Computed values

formula	symmetry	method	result	measured
Ba6AgP2	P-31m	r2SCAN+rVV10	worst-axis resistivity scaling figure of merit ρ0 × λ 78.7 ×10⁻¹⁶ Ω m²; transport spin polarization -53 %	-
RbScGeBr₆	P312	r2SCAN+rVV10 shifted to the HSE06 gap	threshold energy for direct absorption of 1 per micrometer 3.82 eV; calculated E_onset − Eg 0.03 eV; threshold energy for direct absorption of 10 per micrometer 3.82 eV; α at 589 nm (direct transitions only) 0.00 per μm; photovoltaic efficiency limit of a 0.5 μm film from direct optical transitions 0.2 %	-
Cs2TiSe2S	P-1	r2SCAN+rVV10	energy separation ΔE to the next valence band 0.03 eV	-
Sr₂GdRuO₆	C2/m	r²SCAN	bandgap pressure coefficient αP -6.3 meV/GPa; calculated dE_g/d ln V 0.92 eV; calculated volume deformation potential of the minimum direct band gap 1.11 eV; d ln M/d ln V 0.07; incompressibility K 146 GPa	-
UO₂Br₂	Pnma	r²SCAN	convex hull distance ΔE_hull 0.0 meV per atom; cohesion energy 5.14 eV atom⁻¹; crystallographic density Dx 6.05 g/cm3; formation energy per atom including spin-orbit coupling -2.398 eV atom⁻¹	UO2Br2 (phase not stated): formation enthalpy = -1137.4 kJ/mol (298.15 K, solution calorimetry)
MgCrIn5	P4/mmm	r²SCAN	R(450 nm) 73 %; R(550 nm) 72 %; R(633 nm) 73 %; R(650 nm) 74 %	-
Ba₄HgIn	P4/mmm	r²SCAN	ωp 2.69 eV; rms Fermi velocity ⟨v_F²⟩^(1/2) 4.61 ×10⁵ m/s; ρ0 × λ 32.5 ×10⁻¹⁶ Ω m²; smallest principal plasma frequency 1.30 eV; largest intraband plasma frequency 3.16 eV; product of resistivity and electron mean free path along the most favourable axis 23.7 ×10⁻¹⁶ Ω m²	-
RbAg₂ZnF₈	P1̄	HSE	calculated band gap 0.00 eV	-
Y₃MgPd₄	P4/mmm	r²SCAN	Pd quadrupolar coupling constant CQ (absolute value) 60.3 MHz; highest pure quadrupole resonance frequency of palladium 16.0 MHz	-
MnPt₁₅Cu₄	P4/mmm	r²SCAN	mean atomic volume 14.5 A^3/atom	-
elpasolite-type K2LiFeF6	Fm-3m	r2SCAN+U	convex hull distance ΔE_hull 0.0 meV per atom; crystallographic density Dx 3.32 g/cm3	-
ScNbC	Pmmn	r²SCAN	heat of formation -0.61 eV atom⁻¹	-
TaMoFe₄	F4̄3m	r²SCAN	elastic modulus c11 342 GPa; elastic modulus c12 135 GPa; elastic modulus c44 120 GPa	-
MnO(PO4)	C2/c	r2SCAN+U	mean atomic volume 11.0 A^3/atom	-
LiPaAsO	P4/nmm	r²SCAN	worst-axis resistivity scaling figure of merit ρ0 × λ 78.6 ×10⁻¹⁶ Ω m²; transport spin polarization 86 %	-
RbInSb	C2/m	HSE	calculated direct band gap 0.70 eV; calculated electronic band gap Eg with SOC included 0.40 eV; calculated spin-orbit-corrected direct band-gap energy 0.63 eV	-
Pd₆Ga₂P	P6̄2m	r²SCAN	elastic modulus c11 227 GPa; elastic modulus c12 151 GPa; elastic modulus c13 156 GPa; elastic modulus c33 187 GPa; elastic modulus c44 85.9 GPa	-
Pd3PtCu12	P4/mmm	r²SCAN	electronic density of states at the Fermi level N(EF) 0.39 per eV per atom	-
EuPtIn₄	Cmcm	r²SCAN	elastic modulus c44 27.1 GPa; elastic modulus c55 48.6 GPa; elastic modulus c66 29.7 GPa	-
NbON	C2/m	r²SCAN	electron mass parallel to the b-axis 0.53 m_e; electron m* at 19° relative to [101] 1.4 m_e; electron m* at 18° relative to [101̄] 7.5 m_e	-
CsTlSO₄	Cmcm	r²SCAN	bandgap (r2SCAN, SOC not included) 3.65 eV	-
NiCuGa	Cm	r²SCAN	R(450 nm) 46 %; R(550 nm) 45 %; R(633 nm) 54 %; R(650 nm) 56 %	-
ZrNb₂Ir	F4̄3m	r²SCAN	Bader volume averaged over Zr sites 13.3 Å³; Bader volume averaged over Nb sites 16.3 Å³; Bader volume averaged over Ir sites 24.1 Å³	-
Ti₂RhAu	P4/mmm	r²SCAN	d ln M/d ln V 1.51; incompressibility K 171 GPa	-